At the r²SCAN level, an O atom (bonded to 1 In, 1 Ga and 2 Zn; 2.76 Å from the defect) at two interstitial H from a split H2 (charge 0; as one H on metal and a hydroxyl; the metals nearest to either H are Zn at 1.6 Å, Zn at 2.5 Å, In at 2.6 Å, In at 2.6 Å and In at 2.8 Å) in In-Ga-Zn oxide (amorphous, 1:1:2 metal atomic ratio) (remark: such values missed their lab check; a learned potential made the glass) shows an electric quadrupole coupling constant C_Q of the O-17 nucleus of -2.75 MHz and an asymmetry parameter η of the electric field gradient tensor of 0.89.
At the r2SCAN+rVV10 level, a slab of Pca2_1 Hf0.5Zr0.5O2(001) in contact on both sides with the Si face of short-circuited CoSi2(001) electrodes (8 cation planes thick, ordered alloy, fluorite-type CoSi2 strained to fit the film, abrupt single-domain model, polarization counted from cubic fluorite, with 1/2 H added for each outermost cation at its top interface, polarized away from the top interface) (remark: the same calculation in HSE06 missed its lab check; the electrode is strained by up to 5.1%) shows an electron Schottky barrier height with polarization pointing away from the interface of 1.39 eV, a φ_Bn at the interface where P points from the film into the electrode of 1.52 eV, a Φ_p (P pointing away from the interface) of 3.19 eV and a Φ_p (P pointing toward the interface) of 3.06 eV.
According to collision-limit rate theory on ωB97M-V//ωB97X-D3(BJ), the protolysis reaction InCl3(g) + (CH3)3CNH2(g) → In((CH3)3CNH)Cl2(g) + HCl(g) (remark: this method missed its lab check on rates; no saddle was found, and the real rate may be far lower; the pair may be trapped as a complex) has a log10 of an upper bound on the high-pressure-limit rate coefficient in cm³ molecule⁻¹ s⁻¹ at 100 °C of -21.6, a log10 of an upper bound on the high-pressure-limit rate coefficient in cm³ molecule⁻¹ s⁻¹ at 200 °C of -19.2, a log10 of an upper bound on the high-pressure-limit rate coefficient in cm³ molecule⁻¹ s⁻¹ at 300 °C of -17.7 and a log10 of an upper bound on the high-pressure-limit rate coefficient in cm³ molecule⁻¹ s⁻¹ at 400 °C of -16.6.
According to GGA-PBEsol, the band of the N-H stretch of NH bonded to C and two Mo (one mode per cell) at the reacting site after the step aniline → NHPh* + H* (aniline dissociates at a bond to H) on pristine Mo(110) slab (cell area 1.1 nm²) (remark: the product may have lower forms) has a mean bond length ⟨r⟩ of the stretching bonds of 1.030 Å.
At the rev-vdW-DF2//r2SCAN+rVV10 level, Br adsorbed on clean Ir(100), coverage 0.9 nm⁻² (1.18 nm² surface cell) (remark: r2SCAN+rVV10 missed its lab check on level shifts) shows a work function of 5.48 eV and a modification-induced work function change, ΔΦ of -0.32 eV.
At the HSE06 ΔSCF on r2SCAN+rVV10 geometries level, a surface Ta atom (bonded to 5 O, and to N of the adsorbate; 3.7 Å below the adsorbate-free surface's top heavy atom) beside intact adsorbed pyridine on amorphous Ta2O5 surface with OH at an areal density of 4.7 nm⁻² (surface coverage 0.79 nm⁻²) (remark: its lab check passed, but had no case like this; one small patch, and a learned potential made the glass; the surface is metastable, as it has a lower form; its calibration, in a metal, may not carry over; less sure for a transition metal in a compound) shows a Ta 4f7/2 BE (vs. E_vac of the adsorbate-free surface, one-point calibration to experiment) of 30.88 eV.
At the RPBE level, P_Si substitution at the coincidence-site-lattice interface between tetragonal MoSi2(110) and β-Si3N4(0001) (solute coverage 1 atom per 0.53 nm², 3:1 coincidence cell, 29.9° rotation, Si3N4 strained 3.1% and 2.8%) (remark: not checked against measurements; an idealized interface, with no sites tried inside the Si3N4) shows an impurity segregation energy at the most favourable site with respect to a substitutional lattice site in bulk MoSi2 (negative = exothermic) of -0.68 eV.
At the r²SCAN level, C trapped at a vacancy of O in IrO2 (No. 136) (carbon with 3 Ir and 1 O in its coordination shell) (remark: rough, from a coarse k-mesh) shows a trace of the relaxation volume tensor of 1.9 Å^3.
At the rev-vdW-DF2 level, Ag in place of one Ru atom 4.4 Å below the Ru(10-11) surface (remark: this method missed its lab check on pure metals) shows an Ag-for-Ru substitution energy vs. solid silver and ruthenium of 1.77 eV.
According to RPBE//rev-vdW-DF2, F transfer to the surface (WF6* → WF5* + F*) on the Si-terminated (112) slab of tetragonal WSi2 with a preadsorbed W layer of 18.5 atoms nm⁻² (surface cell area 1.24 nm²) (remark: the layer is metastable; only an estimate, as no saddle converged; it binds differently on the clean surface; the clean surface's value is doubtful) has a coverage-induced shift of the transition-state energy from its clean-surface value, both relative to the gas phase of -3.13 eV.
According to DD-PBE0 on HSE06 geometries, C on Si's site next to interstitial H in 3C-SiC (F-43m) (3C polytype, charge 0, spin 1/2, about C3v symmetry, nucleus: Si with 4 C at 1.88 to 1.90 Å, 2.63 Å from the atom with the most spin, mean of 3 alike) has a Voronoi spin population of the atom of 0.031 electrons.
At the r2SCAN with half a core hole level, an O atom (neighbours Ga at 1.95 Å (which has 4 O), Zn at 1.98 Å (4 O), In at 2.14 Å (5 O), In at 2.27 Å (6 O)) in amorphous In-Ga-Zn oxide (In:Ga:Zn = 5:1:6) (defect-free, quenched sample 6, 1 eV broadening, energy scale calibrated to ZnO's measured peak) (remark: not checked against measurements; a learned potential made the glass) shows an O K-edge absorption cross section at the 1st of 3 peaks of 0.98 Mb, a X-ray absorption cross-section σ at the 2nd of 3 O K-edge peaks of 1.16 Mb and a photoabsorption cross-section σ at the 3rd of 3 O K-edge peaks of 1.08 Mb.
According to r²SCAN, migration of the rhodium interstitial in CW2 (No. 162) has a net Bader charge of the Rh atom in the transition state of -0.52 e, a m_Rh at the TS of 0 μB, a saddle-point relaxation volume of 14.9 Å^3, a minimum Rh-C distance at the transition state of 2.27 Å and a minimum Rh-W distance at the transition state of 2.33 Å.
According to DD-RSH-CAM, interstitial C in Al2SbAs (P-4m2) (an ordered alloy) (remark: a lower state may be missing; this method missed its lab check) has a highest thermodynamically stable charge state of 1 e and a lowest value of q among the stable charge states of -1 e.
At the ωB97M-V//ωB97X-D3(BJ) level, the gas-phase dissociative ionization e⁻ + ScEt2(OH) → ScEt2 + OH⁺ + 2 e⁻ (remark: not checked against measurements) shows a thermochemical threshold at 0 K of 18.66 eV.
At the r2SCAN with half a core hole level, an O atom (neighbours Zn at 2.04 Å (which has 4 O), In at 2.06 Å (4 O), In at 2.13 Å (4 O); 1.87 Å from the defect) at an O vacancy (charge +2; the missing O was bonded to 4 In; nearest metals In at 2.1 Å, In at 2.2 Å, In at 2.4 Å, In at 2.8 Å and Zn at 3.0 Å) in amorphous In-Zn oxide (In:Zn = 1:2) (remark: such values missed their lab check; a learned potential made the glass; includes a lasting rearrangement of the glass) shows an O K-edge absorption onset shift relative to the same atom without the defect of -0.63 eV and an O K-edge absorption centroid shift relative to the same atom without the defect of -0.09 eV.